Calculations on Mg19Sn2In3 in P1 (dopants close together) with DFT-LDA yield a density of states within about 0.4 eV of the Fermi level of 0.426 states/eV per atom.
Calculations on a gallium substitutional on tin (Ga_Sn) in SnPtS2Te2 in P3m1 (x_Ga = 25%) with rev-vdW-DF2 yield a density of states within about 0.4 eV of the Fermi level of 0.233 states/eV per atom.
With DD-r2SCANH, we obtain for a molybdenum substitutional on aluminum (Mo_Al) in Al2O3 (aluminum oxide) in Pbcn (x_Mo = 6.25%) a computed widest gap near the Fermi level of 5.970 eV, a computed gap between filled and empty levels of 5.970 eV and a net spin moment of the cell of 3 μB. As measured, undoped Al2O3 (α (sapphire), R-3c) has a band gap of 8.8 eV.
Calculations on Ti substituting for V in VRuPtNi in Pmmm (1 in 8) with GGA-PBEsol yield a density of states within about 0.4 eV of the Fermi level of 0.902 states/eV per atom.
With HISS, we obtain for the (010) facet of KTlCdSnTe4 in I222 (t_film = 8.4 Å) an ionization energy of 6.27 eV.
With r2SCAN+SOC, we obtain for Se substituting for S (6-fold site) in La3NOS2 in C2/m (1 in 8) a computed widest gap near the Fermi level of 2.262 eV and a computed gap between filled and empty levels of 2.262 eV.
With HSE, we obtain for K2OsBr6 (potassium hexabromoosmate(IV)) in C2/m a net moment of 0.22 μB/atom.
Calculations on the (10-10) facet of W2Fe3Si in P63/mmc (t_film = 12.2 Å) with HSE (remark: doubtful) yield a work function of 4.54 eV.
With SCAN+rVV10, we obtain for the (11-20) facet of SrHfP2 in R3m (t_film = 11.5 Å) (remark: doubtful: it includes the strain energy of another functional's geometry) a surface energy of 1.07 J/m2.
With r²SCAN, we obtain for a neutral sulfur self-interstitial (S_i) in Y5S7 in C2/m (36-atom supercell) a density of states within about 0.4 eV of the Fermi level of 0.093 states/eV per atom.
Calculations on the (11-20) facet of Sc2PBi in R3m (t_film = 7.4 Å) with HSE (remark: doubtful: it includes the strain energy of another functional's geometry) yield a surface energy of 1.07 J/m2.
Calculations on the (100) facet of Sr4PbSe5 in I4/m (t_film = 9.8 Å) with PBEsol+D3 yield an electron affinity of 2.00 eV.